Calculated properties

With transition-state theory on r2SCAN+rVV10 (no better than guessing on published processes), we obtain for the initial uptake of (ethylcyclopentadienyl)(pyrrolyl)ruthenium with no inhibitor on MoO3 (amorphous, OH: 4.1 nm⁻², Mo native oxide model) vs SiO2 (amorphous, OH: 4.1 nm⁻²) (precursor at 10 Pa) (remark: this method missed its lab check on sticking probabilities; first steps on ideal surfaces, not a film's selectivity; one patch of a glass that a learned potential made; the slab has a lower form; this approach missed its lab check on selectivity; uptake on SiO2 is rough; uptake on oxidised Mo is rough) a log₁₀(r(oxidised Mo)/r(SiO2)), T = 250 °C of 5.8 and a log₁₀(r(oxidised Mo)/r(SiO2)), T = 350 °C of 4.7.